Pt2CuZn [Pmmm, orthorhombic]; PET-OMAD-S (machine-learned potential); bulk modulus: 195 GPa
Li2ZrBr6 [P-31m, trigonal]; TASK; theoretical smallest direct gap: 3.710 eV
SmAgPb [P6_3mc, hexagonal], +0.75% shear deformation between [1-100] and [0001]; DFT-PBEsol; largest spin moment on one atom: 5.630 μB; shear stress: 0.237 GPa
TaNb2N3 [Immm, orthorhombic], under an applied pressure of 3 GPa; DFT-r2SCAN; longest distance from N to its first shell of neighbours: 2.272 Å; change in volume: -0.947 %
C2N4O4Te3 [C2/c, monoclinic], under an applied pressure of 1.5 GPa; DFT (LDA); theoretical smallest direct gap: 0.588 eV
Mg7In [P-6m2, hexagonal]; DFT (LDA); density of states within about 0.2 eV of the Fermi level: 0.392 states/eV per atom
Ni8B3C [P422], -1.2% biaxial strain in the (110) plane; DFT-r2SCAN; volume: 8.4 Å³ per atom
C6H6S6 [P2_1/c, monoclinic], under an applied pressure of 4.5 GPa; DFT-r2SCAN (remark: doubtful); hole mass (harmonic mean over directions): 3.339 m_e
Zr2TeSe [P-6m2, hexagonal]; BEEF-vdW; theoretical band gap: 0.00 eV
AuNi2IO6 [R3, rhombohedral]; DFT-HSE06; largest spin moment on one atom: 1.784 μB
CaV2O6 [P-31m, trigonal]; DFT (LDA); theoretical band gap: 1.69 eV
In4PSb3 [I222, orthorhombic]; DFT-PBEsol; density of states within about 0.2 eV of the Fermi level: 0.401 states/eV per atom